First-principles data

[r²SCAN+rVV10] CsNb16Si4Te8Se8 [#83]: bulk modulus = 31 GPa
[DFT-r2SCAN] AgVMoTeO8 [#5]: net magnetic moment = 0.00 μB per atom
[r²SCAN+rVV10] CsAlTa4Te4 [#83]: net magnetic moment = 0.00 μB per atom
[r²SCAN+rVV10] terbium pyrogermanate [#227]: density = 7.83 g/cm³, energy above competing phases = -54 meV/atom
[DFT-r2SCAN] Sc2ZrCo3Si3 [#62]: density = 5.56 g/cm³, energy above competing phases = -1 meV/atom, cohesive energy = 5.46 eV/atom, states at Fermi level = 0.31 per eV per atom
[DFT (LDA)] ZrNi4Sb2 [#136]: shear modulus = 50 GPa, Young's modulus = 138 GPa
[the study of adsorption in HSE06 (starting from r²SCAN's structures)] Co2Si5(0001) slab [#164]: adsorption energy of H by HSE06 = -0.51 eV, adsorption energy of S by HSE06 = -0.13 eV, adsorption energy of H less that of S by HSE06 = -0.38 eV
[r²SCAN+rVV10] Bi2O3 [Ia-3]: density = 9.11 g/cm³, energy above competing phases = 120 meV/atom, cohesive energy = 3.95 eV/atom [experiment: Bi2O3 (P21/c): cohesive energy = 1735.6 kJ/mol (298.15 K, enthalpy of atomisation at 298 K); Bi2O3 (α, P21/c): density = 9.39 g/cm³]
[r²SCAN+rVV10] silver bismuth sulfide(01-15) slab [#166]: surface energy = 0.53 J/m²
[a search for hops corrected in HSE06 (with a learned potential, which alone relaxed some or all structures)] CaTe2O7 [#74], ion: Cu, by: interstitial, directions: 1 (remark: here with no correction for the supercell's size): migration barrier for interstitial Cu along the easiest path, by HSE06 = 1.44 eV
[r²SCAN+rVV10] Cs2NiO2 [I4/mmm]: density = 4.65 g/cm³, energy above competing phases = -28 meV/atom, cohesive energy = 3.78 eV/atom
[r²SCAN+U] Mg8FeMo15O32 [#166]: formation energy = -2.24 eV per atom
[DFT-r2SCAN] BeAl2SnN4 [Cm]: net magnetic moment = 0.00 μB per atom
[DFT-r2SCAN] Mg22SnTe24 [Pmm2], (010) surface: surface energy = 0.36 J/m²
[DFT-r2SCAN] InHf3S6 [#162]: volume = 26.5 Å³ per atom
[HSE06+D3] CsMo6O16F5 [#5]: computed band gap = 3.85 eV
[DFT-r2SCAN] IrBi2(11-1) slab [#14]: surface energy = 0.91 J/m²
[r²SCAN+rVV10] orthorhombic dysprosium aluminate: formation energy = -3.74 eV per atom [experiment: formation enthalpy = -1794.6 kJ/mol (perovskite, 298 K)]
[DFT-r2SCAN] Ni8Zn3GeSi12 [P1]: density = 5.62 g/cm³, energy above competing phases = 14 meV/atom, cohesive energy = 4.57 eV/atom, states at Fermi level = 0.25 per eV per atom
[DFT-r2SCAN] TiFe40Zn7 [#111]: bulk modulus = 163 GPa
[DFT-r2SCAN] Ti2Ag2C [#166]: volume = 14.8 Å³ per atom
[DFT-PBEsol] ScTiTaOs4Al [#123]: formation energy = -0.51 eV per atom
[DFT-r2SCAN] MnP-type RhSb: formation energy = -0.52 eV per atom
[DFT-r2SCAN] orthorhombic distrontium germanide(001) slab [#62] (remark: on (001), C next to Sr, H to Ge and Sr): barrier to splitting gaseous CH4 in r2SCAN = 0.86 eV, barrier to splitting adsorbed CH4 in r2SCAN = 0.99 eV, transition-state energy for splitting CH4 in r2SCAN = 0.86 eV, energy of CH4's fragments side by side in r2SCAN = 0.11 eV